{"compound": "triclinic Pt7Rh4W", "space_group": "P-1", "method": "r2SCAN", "W 5d orbital occupancy per atom": 4.7, "occupied W 5d band centre relative to EF [eV]": -3.84, "Rh 4d orbital occupancy per atom": 8.2, "occupied Rh 4d band centre relative to EF [eV]": -2.78, "Pt 5d orbital occupancy per atom": 8.9, "occupied Pt 5d band centre relative to EF [eV]": -3.89}